Sc2PdAg (Fm-3m) / GGA-PBEsol / atomic volume: 18.3 A^3/atom